When a neutral O interstitial in CdZnS2 (P-4m2) (32-atom cell, from the pure elements) is calculated with MS-B86bl (remark: doubtful: it includes the strain energy of another functional's geometry), the defect formation enthalpy ΔH_f is 0.45 eV.

We ran r²SCAN on a neutral Ni vacancy (site 4 of 5) in VNi14Si (P4/mmm) (32-atom cell) (remark: doubtful) and found that its average outward displacement of the defect's nearest neighbors is -0.045 angstrom and its maximum host-atom displacement is 0.086 angstrom.